Ru(0001), with a quarter layer of O in hcp hollows (2×2), reaction Ru(tmm)(CO)3 → C7H5O3Ru* + H* (by C-H scission, on the surface's metal atoms; Ru(tmm)(CO)3 = tricarbonyl(trimethylenemethane)ruthenium) at a full inhibitor layer of aniline (bound by aniline → C6H6N* + ½ H2; 4.0 per nm²), 1.76 nm² cell, gas at 10 Pa; transition-state theory on rev-vdW-DF2//r2SCAN+rVV10 (remark: not checked against measurements; an unconfirmed saddle; assumes that the H is carried off; includes a rearrangement of the surface; the inhibitors move aside, over an unknown barrier; with estimated vibrations); log10 of the site-normalised net rate (s⁻¹) at 150 °C, parallel reactions not considered: -20.7; log10 of the site-normalised net rate (s⁻¹) at 250 °C, parallel reactions not considered: -17.3; log10 of the site-normalised net rate (s⁻¹) at 350 °C, parallel reactions not considered: -14.9
amorphous HfO2 with 6.7 OH per nm², reaction Hf(NMe2)4 → HfC8H24N4(H)* (in which the surface's O-H bond parts, with what it took from the surface in brackets; Hf(NMe2)4 = tetrakis(dimethylamido)hafnium) at a full inhibitor layer of phenylphosphonic acid (bound by PhPO3H2 + OH* → PC6H5O3* + H* + H2O; 3.3 per nm²), 1.19 nm² cell, gas at 10 Pa; transition-state theory on rev-vdW-DF2//r2SCAN+rVV10 (remark: not checked against measurements; one patch of a glass that a learned potential made; the product can fall back, so it assumes a further step that takes 1 s; with estimated vibrations); log10 of the site-normalised net rate (s⁻¹) at 150 °C, parallel reactions not considered: -19.2; log10 of the site-normalised net rate (s⁻¹) at 250 °C, parallel reactions not considered: -19.5; log10 of the site-normalised net rate (s⁻¹) at 350 °C, parallel reactions not considered: -19.7
OH-terminated amorphous SiO<sub>2</sub> (4.1 OH nm⁻²), reaction C8H11O2Si* + H2O → C8H12O3Si + H* at a full inhibitor layer of trimethoxy(phenyl)silane (bound by SiPh(OMe)3 + H* → SiC8H11O2* + CH4O; 2.1 per nm²), 1.45 nm² surface unit cell, gas-phase pressure of 10 Pa; transition-state theory on rev-vdW-DF2//r2SCAN+rVV10 (remark: r2SCAN+rVV10 missed its lab check on layers' densities and losses; a higher saddle may lie on the way; one patch of a glass that a learned potential made; the slab has a lower form); log10 of the site-normalised net rate (s⁻¹) at 150 °C, parallel reactions not considered: -10.8; log10 of the site-normalised net rate (s⁻¹) at 250 °C, parallel reactions not considered: -8.8; log10 of the site-normalised net rate (s⁻¹) at 350 °C, parallel reactions not considered: -7.4; log10 of the site-normalised net rate (s⁻¹) at 450 °C, parallel reactions not considered: -6.3
bare Cu(111) surface, reaction HfCp2Me2 → Hf(C5H5)2Me* + Me* (HfCp2Me2 = bis(cyclopentadienyl)dimethylhafnium) at a full inhibitor layer of butanethiol (bound by BuSH → C4H9S* + ½ H2; 6.1 per nm²), less one molecule per cell,, 1.48 nm² surface unit cell, gas-phase pressure of 10 Pa; transition-state theory on rev-vdW-DF2//r2SCAN+rVV10 (remark: not checked against measurements; from a constrained structure, not a true saddle; the final products' energy is unknown; with estimated vibrations); log10 of the site-normalised net rate (s⁻¹) at 150 °C, parallel reactions not considered: -44.8; log10 of the site-normalised net rate (s⁻¹) at 250 °C, parallel reactions not considered: -36.6; log10 of the site-normalised net rate (s⁻¹) at 350 °C, parallel reactions not considered: -31.0
bare W(110) surface, reaction C11H26NSi* → C8H17* + C3H9NSi* at a full inhibitor layer of (dimethylamino)dimethyl(octyl)silane (bound by SiMe2(nOct)(NMe2) → SiC11H26N* + CH3*; 1.3 per nm²), slab cell with a surface area of 1.48 nm²; transition-state theory on r2SCAN+rVV10 (remark: this method missed its lab check on layers' densities and losses; an unconfirmed saddle; faster ways of decomposing weren't searched; the product can fall back, so it assumes a further step that takes 1 s; the products may lie far above their lowest places; the saddle may be that of another motion; with estimated vibrations); log10 of the site-normalised net rate (s⁻¹) at 150 °C, parallel reactions not considered: 1.7; log10 of the site-normalised net rate (s⁻¹) at 250 °C, parallel reactions not considered: 1.3; log10 of the site-normalised net rate (s⁻¹) at 350 °C, parallel reactions not considered: 1.1; log10 of the site-normalised net rate (s⁻¹) at 450 °C, parallel reactions not considered: 1.0
bare TiN(100), reaction Mo(CO)6 → Mo(CO)5* + CO* at a full inhibitor layer of thiophene (bound by thiophene → C4H3S* + ½ H2; 3.9 per nm²), less one molecule per cell,, 1.78 nm² cell, gas at 10 Pa; transition-state theory on optB88-vdW//r2SCAN+rVV10 (remark: not checked against measurements; other bonds change too; the inhibitors move aside, over an unknown barrier; the product can fall back, so it assumes a further step that takes 1 s; with estimated vibrations); log10 of the site-normalised net rate (s⁻¹) at 150 °C, parallel reactions not considered: -3.9; log10 of the site-normalised net rate (s⁻¹) at 250 °C, parallel reactions not considered: -6.1; log10 of the site-normalised net rate (s⁻¹) at 350 °C, parallel reactions not considered: -7.7
amorphous MoO3 with 4.1 OH per nm² (a model of molybdenum's native oxide), reaction O-H* + Ru(PhEt)(Et-chd) → O-Ru(Et-chd)(PhEt·H)* (Ru(PhEt)(Et-chd) = (1-ethyl-1,4-cyclohexadiene)(ethylbenzene)ruthenium), 1.46 nm² cell, gas at 10 Pa; transition-state theory on optB88-vdW//r2SCAN+rVV10 (remark: r2SCAN+rVV10 missed its lab check on sticking probabilities; a higher saddle may lie on the way; a lower path may exist; one patch of a glass that a learned potential made; the product can fall back, so it assumes a further step that takes 1 s; with estimated vibrations); log10 of the site-normalised net rate (s⁻¹) at 150 °C, parallel reactions not considered: -11.6; log10 of the site-normalised net rate (s⁻¹) at 250 °C, parallel reactions not considered: -9.5; log10 of the site-normalised net rate (s⁻¹) at 350 °C, parallel reactions not considered: -8.0; log10 of the site-normalised net rate (s⁻¹) at 450 °C, parallel reactions not considered: -7.1